First-principles data

Q: What does optB86b-vdW give for PbBi₂O₄ (space group P1)?
A: The calculated minimum vertical gap of the isolated monolayer minus its band gap is 0.00 eV, the ionisation energy of a free-standing layer is 4.57 eV, the vacuum-level shift from one side of a freestanding layer to the other is 0.35 eV, the calculated band gap increase from bulk to freestanding monolayer is 0.10 eV and the net sheet magnetisation of a free-standing layer is 0 μB per nm².